Relaxed structures from a DFT study of Cl on Te's site at the Zn core of the 30° Shockley partial in ZnTe (F-43m)

They can include metastable forms and reference structures, such as a clean host or a free molecule. Learned potentials proposed many of the starting structures, and made any amorphous part.

The defect in the dipole's cell (ClTe287Zn288, net moment 1 μB), relaxed in r2SCAN:
576
Lattice="23.1802 -21.2111 1.0321 21.8721 21.2111 -1.1864 0 0 17.2967" pbc="T T T"
Te 11.875 10.112 -0.564
Zn 14.383 10.988 -0.452
Zn 29.393 11.078 -0.534
Te 29.392 13.697 -0.494
Te 16.926 6.588 -0.394
Te 24.454 6.625 -0.358
Zn 19.417 7.478 -0.357
Zn 26.935 7.527 -0.415
Te 19.409 10.129 -0.383
Te 26.91 10.159 -0.436
Zn 21.905 11.022 -0.379
Te 14.415 13.655 -0.438
Te 21.921 13.668 -0.351
Zn 16.927 14.534 -0.363
Zn 24.421 14.569 -0.384
Zn 24.487 3.993 -0.261
Te 24.46 17.21 -0.308
Zn 19.505 18.092 -0.261
Zn 22.21 0.471 -0.068
Zn 29.687 0.452 -0.062
Zn 14.734 0.345 -0.002
Te 24.97 -3.921 0.128
Zn 19.899 -3.099 0.109
Te 17.43 -3.985 0.17
Zn 27.478 -3.158 0.231
Cl 27.401 -0.578 0.191
Te 30.061 -7.487 0.294
Te 32.596 -3.905 0.289
Te 15.007 -7.523 0.355
Zn 32.574 -6.596 0.38
Zn 12.474 -3.078 0.355
Zn 10.019 -6.626 0.589
Te 10.002 -4.022 0.643
Te 40.169 -4.022 0.748
Zn 35.141 -3.056 0.694
Zn 5.091 -3.088 0.811
Te 42.827 -0.462 0.903
Te 5.179 -0.441 0.932
Zn 40.368 0.449 0.96
Zn 2.733 0.459 1.033
Te 35.249 -0.401 1.058
Te 40.547 3.094 1.188
Zn 5.514 3.972 1.281
Zn 35.638 4.079 1.375
Te 35.665 6.697 1.42
Zn 8.105 7.465 1.486
Te 10.686 2.974 1.566
Te 33.146 3.256 1.625
Zn 30.655 7.592 1.598
Te 30.648 10.208 1.611
Zn 13.166 3.899 1.717
Te 13.149 6.573 1.672
Te 28.195 6.635 1.735
Te 15.647 10.119 1.722
Zn 25.657 11.044 1.735
Zn 28.156 14.587 1.686
Zn 28.253 4.008 1.84
Te 20.697 6.612 1.813
Zn 15.647 7.456 1.755
Zn 23.183 7.503 1.806
Te 23.165 10.144 1.78
Zn 18.148 11.004 1.776
Te 18.173 13.658 1.801
Te 25.661 13.681 1.766
Zn 20.677 14.551 1.817
Te 25.811 3.039 1.853
Te 18.28 3.072 1.871
Zn 20.751 3.969 1.9
Te 20.728 17.2 1.894
Zn 23.236 18.107 1.868
Zn 11.168 0.301 1.98
Te 23.527 -0.468 2.063
Te 30.885 -0.472 2.094
Zn 18.496 0.432 2.094
Zn 25.973 0.425 2.144
Te 16.053 -0.472 2.166
Te 26.151 -18.102 2.288
Zn 21.178 -17.213 2.316
Te 21.175 -3.981 2.279
Zn 16.168 -3.106 2.338
Zn 23.651 -3.114 2.283
Te 21.248 -14.566 2.394
Te 28.752 -14.575 2.408
Zn 23.755 -13.684 2.377
Te 23.774 -11.029 2.4
Zn 26.278 -10.163 2.42
Zn 18.78 -10.144 2.436
Te 18.753 -7.504 2.413
Te 26.268 -7.5 2.387
Zn 28.777 -6.668 2.448
Zn 21.24 -6.628 2.368
Te 28.75 -3.992 2.389
Zn 31.256 -3.115 2.4
Zn 33.196 0.737 2.353
Zn 16.294 -13.655 2.486
Te 31.301 -11.066 2.51
Te 16.287 -11.025 2.516
Zn 13.757 -6.646 2.532
Te 13.719 -4.03 2.484
Zn 33.808 -10.191 2.613
Te 33.827 -7.507 2.562
Zn 11.281 -10.144 2.679
Te 11.269 -7.527 2.723
Zn 36.349 -6.667 2.75
Te 36.412 -4.004 2.824
Zn 8.807 -3.099 2.849
Te 6.305 -3.996 2.949
Zn 38.945 -3.13 2.921
Te 8.859 -0.475 3.084
Te 39.145 -0.477 3.112
Zn 6.437 0.481 3.088
Zn 44.071 0.453 3.084
Te 1.477 -0.449 3.18
Zn 36.7 0.429 3.166
Te 6.774 3.11 3.447
Zn 39.329 4.001 3.364
Te 36.844 3.087 3.475
Zn 9.363 3.919 3.64
Zn 34.424 7.59 3.597
Te 9.349 6.591 3.673
Zn 31.928 4.189 3.782
Te 31.91 6.782 3.756
Zn 11.869 7.439 3.816
Te 11.879 10.123 3.765
Zn 29.395 11.074 3.793
Te 29.392 13.697 3.833
Te 14.504 3.05 3.934
Te 16.929 6.597 3.934
Te 24.464 6.596 3.949
Zn 26.935 7.524 3.901
Te 19.41 10.132 3.941
Te 26.911 10.157 3.886
Zn 14.385 10.994 3.876
Zn 21.907 11.023 3.944
Te 14.415 13.659 3.889
Zn 24.421 14.57 3.939
Te 29.522 3.111 3.978
Zn 16.987 3.943 4.016
Zn 24.529 3.951 4.022
Zn 19.421 7.483 3.97
Te 21.921 13.669 3.972
Zn 16.927 14.535 3.967
Te 24.459 17.211 4.013
Te 22.054 3.075 4.059
Zn 19.503 18.092 4.07
Zn 22.255 0.439 4.23
Te 12.354 -0.497 4.309
Te 19.793 -0.455 4.256
Te 27.229 -0.473 4.272
Zn 14.786 0.424 4.316
Zn 29.668 0.467 4.251
Zn 19.906 -3.097 4.436
Te 22.401 -18.108 4.469
Zn 24.92 -17.216 4.458
Te 24.996 -14.561 4.535
Te 22.5 -7.506 4.535
Zn 24.994 -6.641 4.542
Te 17.44 -3.989 4.499
Te 24.933 -3.986 4.452
Zn 27.424 -3.123 4.508
Te 17.515 -14.569 4.629
Zn 20.013 -13.68 4.565
Zn 27.516 -13.696 4.573
Te 20.023 -11.034 4.593
Te 27.539 -11.03 4.588
Zn 22.52 -10.156 4.563
Te 30.069 -7.501 4.624
Zn 17.496 -6.624 4.58
Te 32.609 -3.904 4.599
Zn 12.456 -3.105 4.636
Zn 30.059 -10.182 4.669
Zn 15.041 -10.143 4.692
Te 15.017 -7.52 4.684
Zn 32.576 -6.594 4.697
Te 12.541 -11.002 4.825
Zn 10.023 -6.643 4.908
Te 10.004 -4.031 4.981
Zn 35.166 -3.116 4.982
Zn 33.158 0.739 5.048
Te 40.167 -4.021 5.085
Zn 5.091 -3.089 5.13
Te 42.83 -0.462 5.242
Te 5.185 -0.441 5.241
Te 35.451 -0.472 5.327
Zn 40.37 0.448 5.3
Zn 10.041 0.302 5.407
Zn 2.738 0.46 5.351
Te 40.545 3.095 5.511
Zn 5.529 3.968 5.622
Zn 35.666 4.08 5.642
Te 35.676 6.698 5.727
Te 10.582 2.967 5.809
Zn 8.113 7.447 5.846
Te 33.186 3.238 5.869
Zn 30.656 7.606 5.937
Te 30.651 10.221 5.947
Zn 13.128 3.817 6.05
Te 13.123 6.521 5.998
Te 15.637 10.103 6.047
Zn 28.148 14.581 6.012
Zn 28.248 4.018 6.108
Te 20.704 6.606 6.132
Te 28.197 6.651 6.059
Zn 15.621 7.433 6.081
Zn 23.192 7.489 6.109
Te 23.167 10.134 6.096
Zn 18.139 10.994 6.101
Zn 25.655 11.039 6.056
Te 18.171 13.652 6.128
Te 25.655 13.674 6.089
Zn 20.675 14.549 6.141
Te 18.294 3.072 6.196
Te 25.792 3.09 6.202
Zn 20.77 3.961 6.21
Te 20.731 17.198 6.221
Zn 23.241 18.107 6.194
Te 23.498 -0.454 6.421
Te 31.09 -0.382 6.353
Zn 18.51 0.43 6.4
Zn 25.949 0.457 6.398
Te 16.063 -0.463 6.478
Te 26.159 -18.102 6.613
Zn 21.176 -17.214 6.642
Te 21.175 -3.98 6.607
Zn 16.156 -3.103 6.647
Zn 23.652 -3.099 6.595
Te 21.248 -14.566 6.718
Te 28.756 -14.579 6.74
Zn 23.755 -13.683 6.7
Te 23.776 -11.029 6.724
Zn 26.281 -10.156 6.743
Te 18.753 -7.504 6.741
Te 26.277 -7.495 6.709
Zn 21.238 -6.626 6.693
Te 28.755 -3.96 6.672
Zn 31.251 -3.035 6.674
Zn 16.302 -13.654 6.804
Te 31.303 -11.078 6.849
Te 16.291 -11.025 6.841
Zn 18.782 -10.143 6.762
Zn 13.756 -6.626 6.846
Zn 28.783 -6.629 6.761
Te 13.704 -4.01 6.8
Zn 33.805 -10.187 6.939
Te 33.822 -7.504 6.887
Zn 11.284 -10.132 7.005
Te 11.27 -7.515 7.053
Zn 36.346 -6.673 7.08
Te 36.399 -4.006 7.161
Zn 8.768 -3.061 7.153
Te 6.287 -4.008 7.273
Zn 38.93 -3.126 7.25
Zn 6.475 0.392 7.411
Zn 44.08 0.452 7.415
Te 8.87 -0.508 7.545
Te 39.107 -0.465 7.452
Te 1.488 -0.449 7.506
Zn 36.673 0.507 7.501
Zn 39.344 4.01 7.689
Te 6.758 3.058 7.785
Te 36.84 3.131 7.794
Zn 34.432 7.574 7.905
Zn 9.348 3.789 7.986
Zn 31.918 4.098 8.037
Te 9.357 6.512 8.017
Te 31.932 6.714 8.062
Zn 11.857 7.428 8.134
Te 11.873 10.113 8.086
Zn 29.394 11.082 8.123
Zn 26.933 7.533 8.22
Te 26.911 10.165 8.212
Zn 14.381 10.988 8.2
Te 14.412 13.656 8.217
Te 29.393 13.701 8.159
Te 14.49 3.011 8.26
Te 29.501 3.127 8.281
Zn 16.962 3.93 8.325
Zn 24.515 3.989 8.344
Te 16.926 6.588 8.252
Te 24.455 6.626 8.281
Zn 19.419 7.476 8.283
Te 19.41 10.128 8.263
Zn 21.906 11.022 8.258
Te 21.922 13.668 8.294
Zn 16.924 14.534 8.29
Zn 24.422 14.569 8.264
Te 24.46 17.21 8.342
Te 22.05 3.085 8.388
Zn 19.501 18.091 8.394
Te 12.339 -0.55 8.503
Te 27.278 -0.447 8.544
Zn 29.732 0.505 8.462
Te 19.767 -0.453 8.59
Zn 14.734 0.345 8.641
Zn 22.221 0.446 8.559
Te 22.4 -18.109 8.795
Zn 24.92 -17.217 8.779
Te 17.427 -3.984 8.819
Te 24.948 -3.973 8.765
Zn 19.895 -3.096 8.754
Zn 27.44 -3.098 8.796
Te 24.993 -14.562 8.859
Zn 20.019 -13.676 8.89
Zn 27.51 -13.692 8.894
Te 20.028 -11.031 8.917
Te 27.537 -11.028 8.912
Zn 22.525 -10.152 8.886
Te 22.507 -7.501 8.857
Te 30.059 -7.487 8.943
Zn 17.488 -6.62 8.903
Zn 25.001 -6.629 8.858
Te 32.578 -3.897 8.908
Te 17.52 -14.562 8.954
Zn 30.052 -10.164 8.988
Zn 15.037 -10.143 9.012
Te 15.009 -7.516 9.003
Zn 32.567 -6.59 9.019
Zn 12.475 -3.077 9.003
Te 12.54 -11.016 9.145
Zn 10.02 -6.624 9.239
Te 10.003 -4.02 9.292
Zn 35.12 -3.138 9.313
Te 40.162 -4.019 9.408
Zn 5.091 -3.088 9.461
Te 35.377 -0.457 9.636
Te 42.819 -0.462 9.566
Te 5.177 -0.44 9.583
Zn 40.359 0.45 9.632
Zn 2.732 0.459 9.686
Te 40.543 3.096 9.84
Zn 5.513 3.974 9.931
Zn 35.693 4.094 9.986
Te 35.675 6.706 10.055
Zn 8.103 7.47 10.137
Zn 33.181 0.734 10.165
Te 10.687 2.974 10.214
Te 33.178 3.29 10.223
Zn 30.672 7.579 10.239
Te 13.15 6.574 10.32
Te 30.657 10.198 10.262
Zn 28.158 14.588 10.337
Zn 13.167 3.9 10.363
Zn 28.235 4.028 10.424
Te 28.2 6.655 10.377
Zn 15.648 7.457 10.402
Zn 23.175 7.52 10.427
Te 15.648 10.121 10.372
Te 23.163 10.157 10.421
Zn 18.149 11.004 10.422
Zn 25.658 11.047 10.381
Te 25.663 13.683 10.415
Te 18.279 3.074 10.516
Te 25.785 3.098 10.518
Zn 20.753 3.968 10.525
Te 20.697 6.613 10.456
Te 18.173 13.659 10.451
Zn 20.678 14.549 10.464
Te 20.727 17.198 10.545
Zn 23.235 18.107 10.518
Zn 11.17 0.301 10.628
Te 23.514 -0.447 10.732
Te 30.968 -0.439 10.715
Zn 18.489 0.435 10.731
Zn 25.975 0.461 10.652
Te 16.048 -0.472 10.813
Te 26.15 -18.102 10.939
Te 21.177 -3.977 10.924
Zn 23.652 -3.094 10.896
Zn 21.178 -17.213 10.969
Te 21.248 -14.566 11.045
Zn 23.755 -13.683 11.027
Te 23.775 -11.029 11.049
Te 26.274 -7.498 11.031
Zn 21.24 -6.624 11.012
Te 28.739 -3.959 10.995
Zn 16.168 -3.107 10.986
Zn 31.257 -3.11 11.029
Te 28.751 -14.573 11.058
Zn 16.306 -13.65 11.129
Zn 26.281 -10.159 11.068
Zn 18.783 -10.141 11.084
Te 18.754 -7.502 11.061
Zn 28.778 -6.633 11.089
Te 13.719 -4.03 11.133
Te 31.296 -11.06 11.164
Te 16.29 -11.021 11.163
Te 33.819 -7.503 11.209
Zn 13.759 -6.646 11.181
Zn 33.806 -10.189 11.261
Zn 11.286 -10.145 11.326
Te 11.27 -7.527 11.372
Zn 36.341 -6.668 11.405
Te 36.388 -3.997 11.484
Zn 8.809 -3.099 11.498
Te 6.307 -3.995 11.598
Zn 38.926 -3.128 11.575
Te 8.861 -0.474 11.732
Zn 6.439 0.482 11.736
Zn 44.064 0.453 11.744
Te 39.081 -0.466 11.779
Te 1.472 -0.448 11.834
Zn 36.645 0.498 11.832
Zn 39.342 4.009 12.019
Te 6.775 3.111 12.095
Te 36.833 3.122 12.134
Zn 34.434 7.577 12.241
Zn 9.364 3.92 12.288
Te 9.351 6.593 12.321
Zn 31.905 4.128 12.409
Te 31.927 6.731 12.398
Te 11.879 10.125 12.412
Zn 29.402 11.069 12.441
Zn 11.871 7.441 12.464
Zn 26.94 7.534 12.543
Te 26.914 10.165 12.536
Zn 14.385 10.998 12.526
Te 14.411 13.667 12.543
Te 29.395 13.692 12.482
Te 14.504 3.05 12.582
Te 29.492 3.133 12.602
Zn 24.485 4.04 12.625
Te 16.93 6.597 12.581
Te 24.448 6.661 12.594
Zn 19.421 7.484 12.612
Te 19.411 10.133 12.588
Zn 21.907 11.024 12.591
Te 21.923 13.669 12.62
Zn 16.925 14.538 12.615
Zn 24.422 14.57 12.588
Te 22.042 3.089 12.705
Zn 16.986 3.943 12.66
Te 24.461 17.211 12.661
Zn 19.498 18.093 12.718
Zn 29.697 0.528 12.843
Te 19.768 -0.455 12.907
Te 27.261 -0.464 12.855
Zn 22.213 0.449 12.858
Te 12.355 -0.499 12.958
Zn 14.785 0.424 12.964
Te 22.398 -18.108 13.123
Zn 24.919 -17.215 13.108
Te 17.442 -3.99 13.149
Te 24.936 -3.981 13.079
Zn 19.909 -3.098 13.078
Zn 27.422 -3.131 13.129
Te 24.995 -14.56 13.186
Zn 20.015 -13.677 13.215
Zn 27.515 -13.694 13.223
Te 20.023 -11.031 13.242
Te 27.537 -11.027 13.24
Zn 22.521 -10.153 13.21
Te 22.501 -7.502 13.18
Zn 17.496 -6.626 13.228
Zn 24.997 -6.641 13.18
Te 17.514 -14.563 13.281
Zn 30.052 -10.168 13.321
Zn 15.041 -10.148 13.34
Te 15.017 -7.524 13.333
Te 30.052 -7.48 13.279
Te 32.582 -3.913 13.251
Zn 12.457 -3.107 13.285
Zn 32.568 -6.608 13.351
Te 12.541 -11.014 13.473
Zn 10.025 -6.645 13.558
Te 10.005 -4.033 13.63
Zn 35.124 -3.131 13.649
Te 40.158 -4.015 13.733
Zn 5.093 -3.088 13.778
Te 42.799 -0.46 13.893
Te 5.187 -0.441 13.889
Te 35.336 -0.45 13.982
Zn 40.333 0.449 13.965
Zn 2.741 0.46 13.997
Zn 10.043 0.301 14.054
Te 40.537 3.095 14.169
Zn 5.531 3.969 14.269
Zn 35.679 4.083 14.33
Te 35.666 6.697 14.388
Te 10.583 2.966 14.456
Zn 8.114 7.448 14.493
Zn 25.697 0.664 14.557
Zn 33.134 0.723 14.564
Te 33.157 3.278 14.575
Te 13.124 6.522 14.645
Zn 30.671 7.581 14.585
Te 30.656 10.199 14.592
Zn 13.13 3.818 14.698
Te 28.199 6.654 14.709
Zn 15.622 7.432 14.728
Te 15.639 10.102 14.694
Zn 18.141 10.994 14.748
Zn 25.655 11.04 14.707
Te 25.656 13.675 14.739
Zn 28.148 14.581 14.658
Te 18.288 3.074 14.846
Te 25.761 3.208 14.827
Zn 28.261 4.03 14.756
Te 20.699 6.615 14.783
Zn 23.182 7.506 14.772
Te 23.164 10.145 14.752
Te 18.173 13.651 14.772
Zn 20.677 14.547 14.789
Zn 23.242 18.106 14.84
Zn 20.756 3.973 14.851
Te 20.733 17.197 14.864
Te 16.057 -0.465 15.13
Te 23.466 -0.463 15.074
Te 30.904 -0.465 15.06
Zn 18.5 0.433 15.054
Zn 23.674 -3.121 15.224
Te 26.161 -18.102 15.26
Zn 21.173 -17.212 15.294
Zn 21.243 -6.623 15.341
Te 21.187 -3.973 15.256
Te 28.728 -3.92 15.342
Zn 16.156 -3.105 15.296
Te 21.246 -14.564 15.368
Te 28.758 -14.579 15.388
Zn 23.753 -13.68 15.35
Te 23.775 -11.024 15.373
Zn 26.28 -10.154 15.395
Zn 18.782 -10.142 15.412
Te 18.757 -7.502 15.39
Te 26.271 -7.487 15.358
Zn 28.77 -6.617 15.426
Te 13.704 -4.014 15.449
Zn 31.267 -3.132 15.376
Zn 16.299 -13.655 15.46
Te 31.303 -11.075 15.494
Te 16.289 -11.026 15.492
Te 33.822 -7.504 15.538
Zn 13.755 -6.63 15.496
Zn 33.806 -10.188 15.589
Zn 11.285 -10.141 15.655
Te 11.27 -7.524 15.701
Zn 36.341 -6.656 15.733
Te 36.382 -3.984 15.822
Zn 8.768 -3.062 15.801
Te 6.288 -4.008 15.92
Zn 38.92 -3.12 15.9
Te 39.047 -0.459 16.109
Te 1.488 -0.449 16.148
Zn 6.478 0.392 16.059
Zn 44.081 0.452 16.053
Te 8.872 -0.508 16.193
Zn 36.596 0.497 16.224
Zn 39.331 4.009 16.347
Te 6.76 3.057 16.432
Te 36.823 3.127 16.476
Zn 9.349 3.788 16.633
Zn 34.409 7.553 16.577
Te 9.359 6.511 16.662
Te 31.904 6.679 16.732
Zn 31.862 4.053 16.781
Zn 11.858 7.427 16.782
Te 14.489 3.011 16.91
Te 29.423 3.052 16.947
Te 22.034 3.094 17.04
Zn 16.96 3.931 16.979
Te 12.339 -0.55 17.153
Te 19.768 -0.454 17.239
Te 22.402 -18.109 17.44
Zn 24.921 -17.216 17.425
Te 24.993 -14.561 17.507
Zn 20.017 -13.672 17.54
Zn 27.511 -13.692 17.542
Zn 22.531 -10.139 17.535
Te 22.521 -7.482 17.506
Zn 25.019 -6.604 17.511
Te 17.516 -14.562 17.607
Te 20.032 -11.025 17.566
Te 27.537 -11.026 17.56
Zn 30.053 -10.166 17.633
Zn 17.487 -6.623 17.552
Zn 15.029 -10.151 17.664
Te 12.531 -11.032 17.797
